the gas-phase reaction Ga(NEt2)3 → Ga(NEt2)2 + NEt2 was studied in r2SCAN-D4//PBE0-D3(BJ) (remark: not checked against measurements), where its bond dissociation enthalpy (BDE) at 298 K equals 272.2 kJ/mol.
Within ωB97M-V//PBE0-D3(BJ), the gas-phase reaction TaCl4(hmds) → TaCl4 + hmds (hmds: bis(trimethylsilyl)amido) (remark: not checked against measurements) is found to have a bond dissociation enthalpy (BDE) at 298 K of 367.3 kJ/mol, a ΔG_rxn at 298 K and 1 bar of 295 kJ/mol, a ΔG_rxn at 500 K and 1 bar of 246 kJ/mol and a ΔG_rxn at 700 K and 1 bar of 199 kJ/mol.